{"formula": "PdPtSn4", "sg": "P4/mmm", "xc": "DFT-HSE06", "heat of formation [eV/atom]": -0.48}
{"formula": "BaMg2Zn2", "sg": "I4/mmm", "xc": "DFT-PBEsol", "ρ0 × λ (∥ c) [10⁻¹⁶ Ω m²]": 15.27}
{"formula": "Cu2Al3", "sg": "P-3m1", "case": "+1% uniaxial strain along [11-20]", "xc": "EAM (force field)", "remark": "without LO-TO splitting", "top zone-centre optical mode [cm-1]": 401}
{"formula": "W₂TaB₂", "sg": "#127", "xc": "LAK", "mean atomic volume [Å³/atom]": 12.0}
{"formula": "WCo", "sg": "Pmma", "case": "+0.75% biaxial strain in the (001) plane", "xc": "PET-MAD-S 1.6 (machine-learned potential)", "E_strained − E_unstrained [meV atom⁻¹]": 2.280, "mean in-plane stress σ∥ (positive = tensile) [GPa]": 3.745}
{"formula": "FeCoS2", "sg": "P-4m2", "xc": "PBEsol+DMFT", "largest long-lived d-shell local moment in the paramagnetic state [μ_B]": 0.327, "largest instantaneous d-shell magnetic moment [μ_B]": 1.927, "QP mass enhancement": 1.371}
{"formula": "V₃Nb", "sg": "#123", "xc": "PBEsol+DMFT", "largest long-lived d-shell local moment in the paramagnetic state [μ_B]": 0.423, "largest instantaneous d-shell magnetic moment [μ_B]": 1.957, "QP mass enhancement": 1.355}
{"formula": "Ba₃Zr₂SnO₉", "sg": "#164", "xc": "DFT-PBEsol", "me* [m₀]": 0.79}
{"formula": "InAl4As3Sb2", "sg": "Imm2", "xc": "WC", "me* [m₀]": 0.09}
{"formula": "Sr₂YScNi₄Zn₂", "sg": "#21", "xc": "DFT (LDA)", "N(E) within ~0.2 eV of EF [states/eV per atom]": 0.634}
{"formula": "YNbO₄", "sg": "#141", "xc": "MACE-MPA-0 (machine-learned potential)", "single-crystal elastic constant C44 [GPa]": 10.18, "νH": 0.396, "polycrystalline longitudinal sound velocity [km s⁻¹]": 5.981, "polycrystalline transverse sound velocity [km s⁻¹]": 2.483, "Debye temperature derived from elastic moduli [K]": 337.4}
{"formula": "CsLiHgTe2", "sg": "I-4m2", "xc": "DFT-PBEsol", "remark": "doubtful", "average electronic part of the relative permittivity": 7.950, "long-wavelength index of refraction (isotropic average)": 2.820}
{"formula": "BeZnGe₂Sb₃P", "sg": "#1", "xc": "PET-OMat-S (machine-learned potential)", "Hill shear modulus [GPa]": 32.39, "modulus of elasticity (Hill average) [GPa]": 80.90, "νH": 0.249, "polycrystalline longitudinal sound velocity [km s⁻¹]": 4.379, "polycrystalline transverse sound velocity [km s⁻¹]": 2.531, "Debye temperature derived from elastic moduli [K]": 285.0}
{"formula": "SiTe₂", "sg": "#72", "case": "(001) plane strained biaxially by -1.5%", "xc": "vdW-DF-cx", "E_strained − E_unstrained [meV atom⁻¹]": 1.852, "mean in-plane stress σ∥ (positive = tensile) [GPa]": -0.634}
{"formula": "Nb₂Pd", "sg": "#69", "case": "(100) plane strained biaxially by +0.5%", "xc": "DFT-HSE06", "lowest ω_opt(Γ) (< 0 if imaginary) [cm-1]": 77.38}
{"formula": "CaSr3Zn2", "sg": "P4mm", "xc": "DFT-PBEsol", "mean atomic volume [Å³/atom]": 33.6}